wurtzite AlN (P63mc), Sn on Al's site | r²SCAN | metastable transition level above valence band (+1/0) 4.04 eV | metastable transition level above valence band (0/-1) 3.81 eV
polar orthorhombic HfO2 (Pca2_1, #29), Si–Y complex (SiHf–YHf) | HSE06 | metastable transition level above valence band (-1/-2) 5.26 eV | metastable transition level below conduction band (-1/-2) 0.82 eV | metastable transition level above valence band (-2/-3) 5.19 eV | metastable transition level below conduction band (-2/-3) 0.89 eV
baddeleyite (O2Zr), Ge–Sr complex (GeZr–SrZr) | HSE06 (remark: the host may rearrange around Ge_Zr–Sr_Zr(0)) | metastable transition level above valence band (0/-1) 1.71 eV | metastable transition level below conduction band (0/-1) 3.50 eV
HfZrO4 (Pc), La on Zr's site next to Ta on Hf's site, an ordered alloy | r²SCAN (remark: some electrons of La_Zr–Ta_Hf(-4) may be the host's own) | metastable transition level above valence band (-3/-4) 4.40 eV